Calculated properties

Formula & Symmetry & System & Theory & Calculated E_g (direct) [eV] & experiment \\
\hline
ordered ZnS0.5Se0.5 & P3m1 & ε_biax = -4.5% in the (0001) plane, all other strains zero & PBE & 1.535 & - \\
Hf2SnO6 & P-3m1 & at 10 GPa & GW (G0W0 from PBEsol) & 4.703 & - \\
GeS & - & ultrathin sheet, isotropic in-plane strain of +0.5% & HSE06@PBE & 2.646 & - \\
NaMgSb & P4/nmm & - & HSE06@PBE & 1.711 & - \\
CaSnO2 & - & ultrathin sheet & PW91 & 1.982 & - \\
4H-SiC & - & -2.4% equibiaxial strain in (0001) & GW (G0W0 from PBE) & 4.189 & unstrained SiC (cubic, F-43m): smallest direct gap = 6.0 eV (300 K) \\
ordered W0.25Mo0.75S2 & P-6m2 & +2% equibiaxial strain in (0001) & LDA & 1.364 & - \\
In2GaP3 & P3m1 & +1.5% [0001] uniaxial strain & HSE06@PBE & 1.264 & - \\